We ran r²SCAN on near-interface N_O in an a-Al2O3/a-InGaZn4O7 stack (6.4 Å from interface 1 in a-InGaZn4O7, coordinated by 1 Ga, 1 In and 2 Zn) (remark: one site in one model; shallow levels aren't counted; a nearby site is lower; a lower state of another sort isn't counted; includes a wider rearrangement of the stack; a more oxidized form may be more stable) and found that its stable charge with the Fermi level at the VBM of amorphous InGaZn4O7 is 5 e and its stable charge with the Fermi level at the CBM of amorphous InGaZn4O7 is -1 e.